Simulation summary

* Pd16BBi7 (P1, No. 1): DFT-r2SCAN formation enthalpy -0.21 eV/atom
* Sr2BeSb2(100) (Ibam, No. 72): r²SCAN+rVV10 VBM depth below vacuum 3.17 eV
* KTi2Ta4Bi2 (I4/mmm, No. 139): DFT-r2SCAN formation enthalpy -0.17 eV/atom
* NaMgSnPS (P6_3mc, No. 186): r²SCAN+rVV10 density 3.40 g cm⁻³, signed distance to the hull of all other phases (positive above) 46 meV atom⁻¹, cohesive energy E_c 3.48 eV/atom